First-principles data

We ran ωB97M-V//ωB97X-D3(BJ) on the gas-phase ion-pair formation e⁻ + SnMeI2 → SnMeI⁺ + I⁻ + e⁻ (remark: not checked against measurements) and found that its thermodynamic threshold (T = 0 K) is 6.70 eV.